tantalum zirconium titanium nitride TaZr2TiN4 (space group Pmm2) by DFT (PBEsol) (remark: without LO-TO splitting) -> maximum zone-center phonon frequency (no LO-TO splitting) 680 cm⁻¹
SrGaN (space group P4/nmm), -3% uniaxial strain along [100], other dimensions held by hybrid DFT (HSE06) (remark: without LO-TO splitting) -> maximum zone-center phonon frequency (no LO-TO splitting) 721 cm⁻¹